Calculated properties

compound & space group & system & functional & result \\
\hline
NiAg3 & C2/m, monoclinic & - & r2SCAN meta-GGA & atomic volume 15.6 Å³ per atom \\
BaCaZn2Ag2 & P-3m1, trigonal & - & HSE06 hybrid DFT & mean density of states in a window of roughly ±0.2 eV centred on E_F 0.527 states/eV per atom \\
GaBiO4 & Cmmm, orthorhombic & +2.25% [100]/[001] shear strain & DFT (PBEsol) & strain energy 1.080 meV per atom; stress in shear 1.289 GPa \\
AuInGe & F-43m & - & optB88-vdW & theoretical electronic band gap 0.00 eV \\